Calculations on Ba3SrSn8 (Pmn2_1, no. 31) with PET-OMAD-S (machine-learned potential) yield a Hill-averaged shear modulus GH of 13.43 GPa, a Hill-averaged Young's modulus of 33.96 GPa, an ω_max(Γ) of the simulation cell of 178.2 cm^-1, an energy of mixing ΔE_mix (reference states: BaSn2 and SrSn2, both in space group Pnma) of -3.690 meV per atom, a Hill-averaged Poisson ratio of 0.264 and a longitudinal acoustic velocity (polycrystalline average) of 2.662 km s⁻¹. Calculations on beta-TaNO (P21/c) (-1% biaxial strain in the (001) plane) with r²SCAN yield an energy relative to the unstrained structure of 3.933 meV per atom and an average in-plane stress (σxx + σyy)/2 (tensile > 0) of -5.983 GPa. Calculations on 2H-SiC (+1.6% biaxial strain in the (11-20) plane) with r²SCAN yield an energy relative to the unstrained structure of 9.362 meV per atom and an average in-plane stress (σxx + σyy)/2 (tensile > 0) of 8.855 GPa. Calculations on Ga2AlAs3 (P-3m1, no. 164) with WC yield a volume of 18.7 Å^3/atom. Calculations on GeSi3 (P3m1, no. 156) (-2.4% biaxial strain in the (0001) plane) with LAK yield an energy relative to the unstrained structure of 18.52 meV per atom and an average in-plane stress (σxx + σyy)/2 (tensile > 0) of -6.055 GPa. Calculations on Rb2CaThO4 (P2/m) (+1.2% biaxial strain in the (010) plane) with GGA-PBEsol yield a volume of 18.4 Å^3/atom. Calculations on NaLiAl2Te4 (I-4, no. 82) with PET-OMAD-S+D3(BJ) (machine-learned potential) yield a C11 of 45.66 GPa, a C12 of 25.74 GPa, a C13 of 27.81 GPa, a C33 of 24.12 GPa and a C44 of 7.42 GPa. Calculations on CaMg2P2 (P-3m1) with GGA-PBEsol yield a relative permittivity εr (electronic contribution, averaged over directions) of 8.172, a Tr(κL)/3 at 300 K of 7.566 W m-1 K-1, a κph(300 K) perpendicular to the c axis of 7.641 W m-1 K-1, a lattice thermal conductivity in the c direction at 300 K of 7.415 W m-1 K-1, an isotopically pure lattice thermal conductivity κ_pure at 300 K, averaged over x, y and z of 7.752 W m-1 K-1 and a n∞ (orientational average) of 2.859. With optB88-vdW, we obtain for CuIrSiS4 (Imma) (remark: doubtful) a harmonic mean of the directional hole effective masses of 0.986 m_0. With LDA, we obtain for La2AsTe (R-3m) (remark: without LO-TO splitting) a maximum zone-center phonon frequency (no LO-TO splitting) of 182 cm^-1. With r²SCAN, we obtain for Fe3CoNi2 (P4/mmm, no. 123) a lowest Γ-point phonon frequency excluding acoustic modes (imaginary reported as negative) of 76.24 cm^-1. Calculations on Cd3Hg2SSe4 (R3m, no. 160) with vdW-DF3-opt1 yield a calculated band gap of 0.00 eV. Calculations on Ti4VIr3 (I4/mmm, no. 139) with GGA-PBEsol yield a volume of 14.4 Å^3/atom. With GGA-PBEsol, we obtain for YLuV2O8 (I-4, no. 82) a volume of 11.4 Å^3/atom. With HSE, we obtain for HfTa2N (P4/nmm, no. 129) a DOS within ~0.2 eV of EF of 0.447 states/eV per atom, a Hill-averaged shear modulus GH of 92.48 GPa, a Hill-averaged Young's modulus of 244.5 GPa, a C11 of 302.4 GPa, a C12 of 187.6 GPa and a C13 of 174.2 GPa. Calculations on Ag2InGaSSe3 (P1, no. 1) with r²SCAN-L yield a volume of 25.6 Å^3/atom. Calculations on ZnHg3TeSe3 (Cm, no. 8) with HSE yield a calculated Eg^dir of 0.361 eV. With GGA-PBEsol, we obtain for Cs2KRbAu4Se4 (Imm2) (-2% uniaxial strain along [100]) a relative permittivity εr (electronic contribution, averaged over directions) of 4.977 and a n∞ (orientational average) of 2.231. Calculations on NaCl-type BaTe (-0.75% biaxial strain in the (001) plane) with r²SCAN yield an energy relative to the unstrained structure of 1.425 meV per atom and an average in-plane stress (σxx + σyy)/2 (tensile > 0) of -0.632 GPa. With GGA-PBEsol, we obtain for TiNb2Al9 (Fmmm, no. 69) (at 2.5 GPa) a DOS within ~0.4 eV of EF of 0.280 states/eV per atom. Calculations on BaRh2GeAs (I4mm, no. 107) with MACE-MPA-0 (machine-learned potential) yield a Hill-averaged shear modulus GH of 36.27 GPa, a Hill-averaged Young's modulus of 93.07 GPa, a C11 of 131.2 GPa, a C12 of 54.66 GPa, a C13 of 53.58 GPa and a C33 of 79.22 GPa. With GGA-PBEsol, we obtain for Na2NiPd2Se4 (Fmmm, no. 69) a calculated band gap of 0.00 eV. With optB88-vdW, we obtain for InTi5 (P-6m2, no. 187) (at 10 GPa) a DOS within ~0.2 eV of EF of 0.990 states/eV per atom. Calculations on VNi2Ag (P4/mmm, no. 123) with GGA-PBEsol (remark: doubtful) yield an average band velocity magnitude at EF of 2.985 10⁵ m/s. With PET-MAD-S 1.6 (machine-learned potential), we obtain for LaAuN (P4/nmm, no. 129) a Hill-averaged shear modulus GH of 55.39 GPa, a Hill-averaged Young's modulus of 143.2 GPa, a C11 of 193.5 GPa, a C12 of 98.58 GPa, a C13 of 65.78 GPa and a C33 of 190.7 GPa. With r²SCAN, we obtain for ScNiAs (F-43m, no. 216) (-0.5% biaxial strain in the (001) plane) a volume of 16.1 Å^3/atom. Calculations on CaMg2Ag2 (I4/mmm, no. 139) with vdW-DF2 (remark: without LO-TO splitting) yield a maximum zone-center phonon frequency (no LO-TO splitting) of 264 cm^-1. With GGA-PBEsol, we obtain for Al4NAs2Sb (I-4, no. 82) a lowest Γ-point phonon frequency excluding acoustic modes (imaginary reported as negative) of 95.02 cm^-1. Calculations on Zn2ScIn3O8 (R-3m, no. 166) with LDA yield a calculated band gap of 1.79 eV. With PBE0, we obtain for Sr2AuBi (Fm-3m, no. 225) a calculated Eg^dir of 1.149 eV. Calculations on SnSe2 (I-42d, no. 122) (-4.5% uniaxial strain along [110], other dimensions held) with vdW-DF2 (remark: doubtful: it relaxed to a cell whose proportions differ from the given one's by over 8%; without LO-TO splitting) yield a maximum zone-center phonon frequency (no LO-TO splitting) of 211 cm^-1. Calculations on InGa6P7 (R3m) (-1% biaxial strain in the (0001) plane) with HSE (remark: without LO-TO splitting) yield a maximum zone-center phonon frequency (no LO-TO splitting) of 401 cm^-1.